Calculated properties

formula & symmetry & theory & shear modulus [GPa] & elastic modulus (E) [GPa] \\
\hline
CdGe2VO6 & R3 & r2SCAN+U & 81 & 213 \\
Mg$_{3}$RhO$_{6}$ (magnesium rhodium oxide) & No. 206 & r2SCAN & 74 & 190 \\
CoSbO4 & P21/c & r2SCAN+U & 110 & 281 \\
Zr4Sb3 & I-43d & r2SCAN & 59 & 151 \\
SrTh2H6 & P-3m1 & r2SCAN & 36 & 93 \\
HfFe$_{9}$Ge$_{4}$Si$_{2}$Bi & No. 160 & r2SCAN & 70 & 179 \\
VSi4C5 & I-4 & PBEsol & 118 & 297 \\
Co-Pt compound Co$_{7}$Pt & No. 225 & r2SCAN & 100 & 259 \\
Y$_{2}$BeSi$_{3}$ (yttrium beryllium silicide) & No. 191 & r2SCAN & 76.9 & 184 \\
TlGaO$_{3}$ (thallium gallium oxide) & No. 148 & r2SCAN & 55 & 149 \\
RaSiF$_{6}$ & No. 216 & r2SCAN & 7 & 21 \\
ZrSeS & No. 11 & r2SCAN+rVV10 & 24 & 58 \\
NaAlGe$_{2}$Se$_{2}$ & No. 160 & r2SCAN+rVV10 & 14 & 37 \\
Th2IrS & Cmcm & r2SCAN & 37 & 100 \\
La$_{3}$Zn$_{3}$Si$_{2}$ (lanthanum zinc silicide) & No. 63 & r2SCAN & 39.3 & 97 \\
Mg$_{4}$Co$_{8}$Si$_{16}$O$_{39}$ClF$_{9}$ & No. 1 & r2SCAN+U+rVV10 & 24 & 59 \\
TlInO$_{2}$(OH)$_{2}$ & No. 6 & r2SCAN+rVV10 & 50 & 133 \\
Li2C2O4·8H2O & P-1 & r2SCAN+rVV10 & 15.5 & 39.1 \\
B2 ScAu & - & r2SCAN & 41.8 & 112 \\
anti-bixbyite beryllium nitride & - & r2SCAN+rVV10 & 202 & 467 \\
SrMo$_{6}$Se$_{6}$ (strontium molybdenum selenide) & No. 2 & r2SCAN+rVV10 & 29 & 72 \\
InMoO$_{3}$ (indium molybdenum oxide) & No. 148 & r2SCAN+U & 62 & 169 \\
CoIBr & I212121 & r2SCAN+rVV10 & 8 & 21 \\
NiPt$_{2}$CuGe$_{4}$ (nickel platinum copper germanide) & No. 10 & r2SCAN+rVV10 & 53.2 & 143 \\
BeTiN2 & P3m1 & r2SCAN & 136 & 342 \\
Co-Ni compound CoNi$_{2}$ & No. 164 & r2SCAN & 104 & 270 \\
NaSrP (sodium strontium phosphide) & No. 189 & r2SCAN & 32 & 75 \\
Sc$_{3}$TiPd$_{4}$Sb$_{4}$ (scandium titanium palladium antimonide) & No. 215 & r2SCAN+rVV10 & 47 & 125 \\
TaMo$_{2}$N$_{3}$ (tantalum molybdenum nitride) & No. 187 & r2SCAN & 247.7 & 605 \\
Th$_{2}$AsON & No. 156 & r2SCAN+rVV10 & 76 & 192 \\
SiB$_{2}$CS$_{2}$ & No. 160 & r2SCAN+rVV10 & 58 & 138 \\
CoNi2Zn & Fm-3m & r2SCAN & 51 & 141 \\